Simulation summary

PBEsol run on CsInI3 (#148) finished: cell parameter a = 8.522 Å, c lattice constant = 20.77 Å, mass density = 4.793 g/cm^3, average nearest-neighbor distance = 3.209 Å, shortest Cs–neighbor distance in the first coordination shell = 4.042 Å, first-shell Cs bond distance (max.) = 4.480 Å